Calculated properties

| compound | symmetry | system | functional | work function [eV] |
|---|---|---|---|---|
| La3Pt3P2 | Cmcm | (010) surface, 11.0 Å film | HSE06 | 3.45 |